Computed values

According to TASK, a near-interfacial O_i defect in the SiO2-on-4H-SiC(11-20) structure (site in a-SiO2 at 1.0 Å from interface no. 2, coordinated by 2 Si in the +2 state and by 2 Si in the -2 state) (remark: one site in one model; shallow levels aren't counted; includes a wider rearrangement of the stack; its rebonding leaves an atom further out short of a bond; the defect moves or rebonds away from this site; its depth differs with its charge) has a stable charge state at the VBM of 4H-SiC of 2 e and a stable charge state at the CBM of 4H-SiC of -2 e.